Calculated properties

## ZrNbCo2 (P21/m), (100) surface, ending in ZrNb over 2 Co
r2SCAN meta-GGA results
direction-averaged surface stress (tensile positive): 2.0 N/m

## F7 K1 Sc2 (Cmmm), vacancy on the F sublattice, site 8q at 0.19 0.14 0.5
r2SCAN with HSE06 band edges results
remark: further charges may be stable
FWHM at 300 K of the luminescence from hole capture by a centre of charge 0: 0.86 eV